tetragonal CaMnRhP$_{2}$ [I$\bar{4}$m2, #119] by MS-B86bl → near-Fermi-level density of states (DOS, window half-width ≈ 0.2 eV) 0.397 states/eV per atom
tetragonal TaTiSi [P4/mbm, #127] by HSE06 → near-Fermi-level density of states (DOS, window half-width ≈ 0.4 eV) 0.458 states/eV per atom, Voigt–Reuss–Hill shear modulus 139.3 GPa, Hill Young's modulus E$_{H}$ 337.2 GPa, c$_{11}$ 350.0 GPa, c$_{12}$ 136.4 GPa, c$_{13}$ 102.2 GPa
monoclinic LiBa$_{2}$AlS$_{4}$ [P2$_{1}$/m, #11], Cl$_\text{S}$ center (site 1 of 3), 1 in every 16 substituted by HSE06 (remark: doubtful: it includes the strain energy of another functional's geometry) → substitutional energy 1.15 eV
tetragonal HfZrSn(001) surface [P4/nmm, #129], t$_{film}$ = 7.9 Å by PBEsol → near-Fermi-level density of states (DOS, window half-width ≈ 0.2 eV) 0.698 states/eV per atom
monoclinic Co$_{2}$PtCu$_{2}$ [C2/m, #12], Mn$_\text{Cu}$ center, 1 in every 14 substituted by PBEsol → near-Fermi-level density of states (DOS, window half-width ≈ 0.4 eV) 0.924 states/eV per atom, near-E$_{F}$ spin polarization -47.44 %, total spin magnetic moment of the cell 26.98 μ_B, highest spin magnetic moment among all atomic sites 3.101 μ_B
trigonal InMnGaF$_{6}$(11$\bar{2}$0) surface [P312, #149], t$_{film}$ = 10.9 Å by PBEsol → net magnetization 0.56 Bohr magnetons per atom
triclinic Se$_{3}$S$_{5}$ [P1, #1] by HSE06+D3(BJ) → calculated band gap 2.44 eV
orthorhombic AgInTiS$_{3}$ [Cmcm, #63] by HISS → calculated band gap 0.60 eV
Ta2RuSi2 [C2/m], W substituting for Ta (10-fold site), 1 in 12 by r2SCAN+rVV10 → near-Fermi-level density of states (DOS, window half-width ≈ 0.4 eV) 0.424 states/eV per atom
WCrFeAl [F-43m], (110) surface, 6.2 Å film by PBEsol → surface energy γ 2.72 J/m²
trigonal Al$_{4}$P$_{3}$As [P3m1, #156] by PBEsol → mean atomic volume 21.1 Å^3/atom
Hf2PdSb3 [P-4m2] by PBEsol → near-Fermi-level density of states (DOS, window half-width ≈ 0.4 eV) 0.536 states/eV per atom
hexagonal Mg$_{3}$Ir$_{2}$RhIn$_{3}$(10$\bar{1}$0) surface [P$\bar{6}$2m, #189], t$_{film}$ = 19.9 Å by HISS → calculated band gap 0.00 eV
orthorhombic Sc$_{6}$Ru$_{5}$Fe [Immm, #71], neutral Fe$_\text{Ru}$ center (site 3 of 3), 24-site supercell, all Δμ = 0 relative to the elemental phases by PBEsol → E$_{form}$ 0.99 eV
Mg2Rh [P-62m], Ag substituting for Mg (12-fold site), 1 in 18 by PET-OMat-S (machine-learned potential) → substitutional energy 0.55 eV
WSTe, freestanding sheet by HSE06 (remark: doubtful) → conduction band minimum below the vacuum level 4.36 eV
Ti4Ni3 [R-3] by r2SCAN → lattice parameter along the a axis 11.42 Å, cell length c 5.113 Å
Nb5Si3 [Fmmm], V substituting for Si (10-fold site), 1 in 12 by HSE06 → near-Fermi-level density of states (DOS, window half-width ≈ 0.4 eV) 0.346 states/eV per atom
orthorhombic CaPd$_{3}$Au [Imma, #74], neutral Au$_\text{i}$ center, calculated in a cell of 30 atoms by r2SCAN → greatest distance moved by any host atom 1.730 Å
GaAl3PAs3 [Pmm2], In substituting for Ga, 1 in 4 by PET-MAD-S 1.6+D3(BJ) (machine-learned potential) → substitutional energy 0.24 eV
rhombohedral Sr$_{4}$IrO$_{6}$ [R$\bar{3}$c, #167] by PBEsol → net magnetization 0.09 Bohr magnetons per atom
Cd2Hg8S5Se5 [Cm], In substituting for Hg (site 8 of 8), 1 in 16 by LDA → calculated HOMO-LUMO gap 0.000 eV
delafossite silver indium oxide [R$\bar{3}$m, #166], Cr$_\text{Ag}$ center, 25% Cr-doped by r2SCAN → total spin magnetic moment of the cell 4.907 μ_B
monoclinic Ba$_{4}$AgAuO$_{4}$F$_{2}$ [C2/m, #12] by PBEsol (remark: doubtful) → m$_{e}$* 0.89 m_e
SrMoN3 [P1], Ge substituting for N (site 4 of 6), 1 in 18 by HSE06 (remark: doubtful: it includes the strain energy of another functional's geometry) → substitutional energy 4.61 eV
MnFeIr6 [P4/mmm] by PBEsol (remark: doubtful) → MAE per atom (> 0 for easy axis) -0.422 meV atom⁻¹, magnetocrystalline anisotropy energy density (positive for an easy axis) -5.076 MJ/m³
orthorhombic TiTa$_{2}$Ge$_{6}$ [C222, #21] by PBEsol+DMFT → maximum long-time d-shell magnetic moment in the paramagnetic phase 0.101 μ_B, largest equal-time local magnetic moment of any d shell 1.629 μ_B, QP mass enhancement 1.041
tetragonal La$_{2}$Pd$_{4}$P$_{3}$(100) surface [I$\bar{4}$m2, #119], t$_{film}$ = 4.2 Å by HSE06 → calculated band gap 0.00 eV
tetragonal Ta$_{2}$Cr [I4/mmm, #139] by MACE-MPA-0 (machine-learned potential) → softest optical mode frequency at q = 0 (negative if unstable) 127.9 cm⁻¹
rhombohedral Mn$_{2}$ZnC(11$\bar{2}$0) surface [R3m, #160], t$_{film}$ = 4.2 Å by PBEsol+DMFT → maximum long-time d-shell magnetic moment in the paramagnetic phase 2.890 μ_B, largest equal-time local magnetic moment of any d shell 3.183 μ_B
orthorhombic Ti$_{2}$TaMoPt$_{4}$Al$_{8}$ [Fmm2, #42] by EAM (force field) → highest Γ-point phonon frequency of the simulation cell 316.4 cm⁻¹, TiMoPt$_{2}$Al$_{4}$–TiTaPt$_{2}$Al$_{4}$ mixing energy (Pmm2 endmembers as reference) -2.043 meV atom⁻¹
Pt7ZnSi2 [I4/mmm], neutral Zn-on-Pt antisite (4-fold site), 30-atom cell by HSE12 → near-Fermi-level density of states (DOS, window half-width ≈ 0.4 eV) 0.285 states/eV per atom